WNbS$_4$, isolated sheet, +1.5% in-plane biaxial strain by GGA-PBE -> lowest optical phonon at the zone centre (negative if imaginary) 126.2 cm⁻¹
CsNC (Amm2, No. 38), in the unit cell of CsNO by LDA -> lowest optical phonon at the zone centre (negative if imaginary) 134.1 cm⁻¹
Pt$_4$GeSi$_3$ (Pmn2$_1$, No. 31) by SevenNet-l3i5 (machine-learned potential) -> lowest optical phonon at the zone centre (negative if imaginary) -40.15 cm⁻¹
AgLi$_3$ (Fm$\bar{3}$m, No. 225) by vdW-DF2 -> lowest optical phonon at the zone centre (negative if imaginary) 167.5 cm⁻¹
V$_3$Ta$_2$CN$_4$ (Cm, No. 8) by PET-MAD-S 1.6 (machine-learned potential) -> lowest optical phonon at the zone centre (negative if imaginary) 146.3 cm⁻¹
GaP (gallium monophosphide), isolated sheet, in the unit cell of GaAs by GGA-PBE -> lowest optical phonon at the zone centre (negative if imaginary) -66.80 cm⁻¹
Li5Ta4O8 (F-43m) by SevenNet-l3i5 (machine-learned potential) -> lowest optical phonon at the zone centre (negative if imaginary) -44.94 cm⁻¹
C40 chromium disilicide, [0001] axis strained uniaxially by +2.4% by GGA-PBE -> lowest optical phonon at the zone centre (negative if imaginary) 201.4 cm⁻¹
HgZnSe2 (P3m1), +4.5% shear strain between [11-20] and [1-100] by Stillinger-Weber (force field) -> lowest optical phonon at the zone centre (negative if imaginary) 55.56 cm⁻¹
NbTaP$_2$ (Imm2, No. 44) by PET-OMat-S (machine-learned potential) -> lowest optical phonon at the zone centre (negative if imaginary) 155.7 cm⁻¹
Zn$_4$CdCoO$_6$ (R3, No. 146) by CHGNet 0.3.0 (machine-learned potential) -> lowest optical phonon at the zone centre (negative if imaginary) 72.24 cm⁻¹
LiInS$_2$ (lithium indium disulfide) (P3m1, No. 156) by r2SCAN+D3(BJ) -> lowest optical phonon at the zone centre (negative if imaginary) 58.63 cm⁻¹
SnGe2O6 (C2/c), +0.5% biaxial strain in the (001) plane by PET-MAD-S 1.6 (machine-learned potential) -> lowest optical phonon at the zone centre (negative if imaginary) 83.58 cm⁻¹
GaZrHf (Ima2, No. 46) by PET-OMAD-S (machine-learned potential) -> lowest optical phonon at the zone centre (negative if imaginary) 78.80 cm⁻¹
NiVSi (F$\bar{4}$3m, No. 216), in the unit cell of TaNiSi by GGA-PBEsol -> lowest optical phonon at the zone centre (negative if imaginary) 224.7 cm⁻¹
rock-salt titanium(III) nitride (Fm$\bar{3}$m, No. 225), [110] axis strained uniaxially by -0.5% by PET-OMAD-S (machine-learned potential) -> lowest optical phonon at the zone centre (negative if imaginary) 533.8 cm⁻¹
wurtzite LiF (P63mc), -1% biaxial strain in the (11-20) plane by GGA-PBEsol -> lowest optical phonon at the zone centre (negative if imaginary) 146.5 cm⁻¹, mean electronic relative permittivity 1.908; vs measured: unstrained LiF (rocksalt, Fm-3m): electronic permittivity 1.92 (long-wavelength electronic)
rutile (titanium(IV) oxide), (100) in-plane biaxial strain of -1.5% by GFN1-xTB (tight binding) -> lowest optical phonon at the zone centre (negative if imaginary) -144.5 cm⁻¹
BiSbTe$_3$, isolated sheet, +0.5% in-plane biaxial strain by GGA-PBEsol -> lowest optical phonon at the zone centre (negative if imaginary) 42.11 cm⁻¹
GeC$_3$O$_8$ (C2, No. 5) by GGA-PBEsol -> lowest optical phonon at the zone centre (negative if imaginary) 143.8 cm⁻¹, mean electronic relative permittivity 3.356, long-wavelength refractive index (mean over directions) 1.832
PbZnSe2 (I4/mcm) by GGA-PBE -> lowest optical phonon at the zone centre (negative if imaginary) -36.92 cm⁻¹
In5GaSbAs5 (P3m1) by MACE-MPA-0 (machine-learned potential) -> lowest optical phonon at the zone centre (negative if imaginary) 25.51 cm⁻¹
Na3Cl2Br (I4/mmm), +1% biaxial strain in the (110) plane by PW91 -> lowest optical phonon at the zone centre (negative if imaginary) 62.56 cm⁻¹
GaBP2 (P3m1) by GGA-PBEsol -> lowest optical phonon at the zone centre (negative if imaginary) 115.4 cm⁻¹